First-principles data

GGA-PBEsol run on AgBaBi (P6₃/mmc, No. 194), (11-20) face, 4.9 Å film finished: γ_surf = 0.6 J m⁻²
GGA-PBE run on Ba₂O₄Sn (I4/mmm, No. 139), (001) face, 20.2 Å film finished: γ_surf = 0.5 J m⁻²
SevenNet-0 (machine-learned potential) run on CCaFKO₃ (P-6m2, No. 187), (11-20) face, 10.3 Å film finished: γ_surf = 0.4 J m⁻²
MACE-MPA-0 (machine-learned potential) run on NiSi (Pmmn, No. 59), (001) face, 14.0 Å film (remark: doubtful) finished: γ_surf = 1.9 J m⁻²
PET-OMat-S (machine-learned potential) run on fluorite-type CoSi₂ (Fm-3m, No. 225), (311) face, 6.4 Å film finished: γ_surf = 1.9 J m⁻²
PET-OMat-S (machine-learned potential) run on TaNbAsP (Imm2), (010) surface, 6.8 Å film finished: γ_surf = 2.4 J m⁻²
GGA-PBE run on Ge₂Si₄W₃ (Fmm2, No. 42), (010) face, 6.9 Å film finished: γ_surf = 1.8 J m⁻²
GGA-PBE run on delafossite CuLaO₂ (R-3m, No. 166), (11-20) face, 5.7 Å film (remark: doubtful: it includes the strain energy of another functional's geometry) finished: γ_surf = 0.8 J m⁻²
GGA-PBE run on GdH₃O₃ (P6₃/m, No. 176), (0001) face, 5.4 Å film finished: γ_surf = 0.6 J m⁻²
GGA-PBE run on NbO₄Y (P2/c, No. 13), (001) face, 7.9 Å film (remark: doubtful: it includes the strain energy of another functional's geometry) finished: γ_surf = 0.8 J m⁻²
RPBE run on AgIO₄ (I-42m, No. 121), (100) face, 5.2 Å film (remark: doubtful: it includes the strain energy of another functional's geometry) finished: γ_surf = -0.1 J m⁻²
EAM (force field) run on ordered W₀.₇₅Mo₀.₂₅ (Cmmm, No. 65), (010) face, 6.7 Å film finished: γ_surf = 2.5 J m⁻²
LDA run on C38-type AlGeMn, (001) face, 11.7 Å film (remark: doubtful: it includes the strain energy of another functional's geometry) finished: γ_surf = 1.7 J m⁻²
GGA-PBE run on hcp Al (P6₃/mmc, No. 194), (10-10) face, 9.8 Å film (remark: doubtful: it includes the strain energy of another functional's geometry) finished: γ_surf = 0.9 J m⁻²; vs measured: Al (fcc, Fm-3m): mean surface energy = 1.14 J/m²
revTPSS run on galena (PbS) (Fm-3m, No. 225), (001) face, 11.9 Å film (remark: doubtful: it includes the strain energy of another functional's geometry) finished: γ_surf = 0.2 J m⁻²
EAM (force field) run on TiW₄ (Fmmm, No. 69), (010) face, 9.0 Å film finished: γ_surf = 2.3 J m⁻²